compound, method, remark, result
amorphous SiO2/largely crystalline HfO2 with an oxide layer of 75% Te and 25% Dy, r²SCAN with HSE06's opening, a learned potential made the glass; 4f levels left out, theoretical bandgap (slab calculation) 4.021 eV
"Cr3Si/Si(110) Schottky contact, with O segregated at the interface", r²SCAN with HSE06 band edges, this method failed its lab check, n-type Schottky barrier height 0.44 eV; p-type Schottky barrier height 0.68 eV
Li-ended γ-LiAlO2-structured LiAlO2(101) with a Zn(0001) overlayer, r²SCAN+rVV10 with HSE06 band edges, -, n-type Schottky barrier height 2.40 eV
tetragonal Ta2Ni(110) grown on orthorhombic Si2N2O(010), r²SCAN+rVV10, -, shortest nearest-neighbor distance across the interface 2.18 angstrom; potential step due to the interface dipole -1.36 eV
film of orthorhombic Bi2TeO6(010) on cubic AlP(100), r²SCAN+rVV10 with HSE06 band edges, -, VBM of the film relative to the substrate -2.12 eV; CBM of the film relative to the substrate -1.42 eV
interface of In0.375Al0.625As0.25Sb0.75 with AlGaSb (Al content 93.75%) on a (110) GaSb substrate, HSE06+SOC, -, CBM of the second layer relative to the first layer 0.127 eV; VBM of the first layer relative to the second layer 0.071 eV; theoretical bandgap of the first layer 1.201 eV; theoretical bandgap of the second layer 1.399 eV
Fm-3m SrSe(100) on P-4m2 HgCdTe2(001) [zincblende (100)], r²SCAN+rVV10 with HSE06 band edges, -, VBM of the film relative to the substrate -0.81 eV; CBM of the film relative to the substrate 1.70 eV
Lu/c-BN(001) Schottky contact, r²SCAN with HSE06 band edges, this method failed its lab check, n-type Schottky barrier height 3.48 eV; p-type Schottky barrier height 2.30 eV
TaN(11-20) [P-6m2] contact to trigonal MgAl2C2(0001), r²SCAN+rVV10 with HSE06 band edges, this method failed a lab check: a barrier's change between two metals on one substrate, n-type Schottky barrier height 1.47 eV; p-type Schottky barrier height 1.05 eV
VPt/GaSb(100) Schottky contact, DFT-r2SCAN, -, interfacial energy per unit area (γ_int) 0.70 J m-2
orthorhombic CrB(010) contact to cubic SrZrO3(100), r²SCAN+rVV10 with HSE06 band edges, this method failed a lab check: a barrier's change between two metals on one substrate, n-type Schottky barrier height 2.12 eV; p-type Schottky barrier height 2.73 eV
CuAu(101) on Ga2O3(0001) (corundum structure), r²SCAN+rVV10 with HSE06 band edges, -, n-type Schottky barrier height 1.93 eV
P4/mmm CoPt(001) on Pnna GeAsSe(001), r²SCAN+rVV10 with HSE06 band edges, this method failed a lab check: a barrier's change between two metals on one substrate, n-type Schottky barrier height 1.30 eV; p-type Schottky barrier height 0.97 eV
amorphous Al2Ba2O5/monolayer MoS2, dielectric-dependent PBE0, a learned potential made the glass; this method failed its lab check, theoretical insulator band gap 5.553 eV
VNi3/InAlP2(001) Schottky contact, r²SCAN with HSE06 band edges, this method failed its lab check, n-type Schottky barrier height 1.09 eV; p-type Schottky barrier height 1.14 eV
WRh3 on SiGe(110), r²SCAN with HSE06 band edges, this method failed its lab check, n-type Schottky barrier height 0.63 eV; p-type Schottky barrier height 0.40 eV